First-principles data

formula	symmetry	case	functional	remark	result
Ru-Ir-Cu-Al compound RuIrCuAl	P4mm	-	PBEsol	-	elastic stiffness constant C13 211.6 GPa; elastic stiffness constant C33 241.1 GPa; elastic stiffness constant C44 182.9 GPa; ν (Hill average) 0.312; aggregate compressional wave velocity V_P 5.460 km/s; shear sound speed (polycrystalline) 2.855 km/s
Al2Ga2N3P	Cmm2	neutral P-on-N antisite (PN) (site 2 of 2), 32-atom cell, from the pure elements	LDA	doubtful: it includes the strain energy of another functional's geometry	ΔE_f 1.5 eV
lithium oxide Li2O	Fm-3m	Pd-on-Li substitution (PdLi), 1 in 32	r²SCAN+rVV10	-	total spin magnetic moment of the cell 1 Bohr magnetons; largest on-site spin moment 0.606 Bohr magnetons
SrIn5	P6/mmm	neutral O interstitial, 36-atom cell	r²SCAN	-	maximum host-atom displacement Δr_max 0.353 angstrom